First-principles data

According to r2SCAN+rVV10, the reaction Mo(NtBu)2(NMe2)2 → MoC12H30N4* (in which the surface's N-Si bond parts; Mo(NtBu)2(NMe2)2 = bis(tert-butylimido)bis(dimethylamido)molybdenum) on amorphous Si3N4 surface with 4.3 NH2 nm⁻² and 4.3 NH nm⁻² (A = 2.33 nm² per cell) (remark: this method missed its lab check on barriers; its edge-sharing tetrahedra may be unusually reactive; one patch of a glass that a learned potential made; the slab has a lower form) has an activation barrier (from the adsorbed state) of 1.34 eV and a transition-state energy (relative to the separated reactants) of 0.23 eV.